| Compound | Case | Theory | Remark | ¹⁷O quadrupole coupling constant (C_Q) [MHz] | ηQ |
|---|---|---|---|---|---|
| amorphous InGaZnO4 (cooled at 270 K/ps) | O atom (bonded to 2 In and 1 Zn; 3.94 Å from the defect) at interstitial H (charge -1; as H on metal; nearest metals In at 1.8 Å, Zn at 2.1 Å, In at 2.8 Å, Ga at 3.1 Å and Zn at 3.3 Å) | r2SCAN | such values missed their lab check; a learned potential made the glass; usually not the lowest form at this charge; includes a lasting rearrangement of the glass | 5.21 | 0.72 |